Calculated properties

Q: What does r²SCAN-D4//ωB97X-D3(BJ) give for the gas-phase oxygen transfer Ru(tmm)(CO)2 + N2O → RuO(tmm)(CO)2 + N2 (tmm: trimethylenemethane) (remark: the same calculation in ωB97M-V missed its lab check on activation energies)?
A: The enthalpy of the singlet transition state relative to the separated reactants at 298 K is 103.6 kJ mol⁻¹.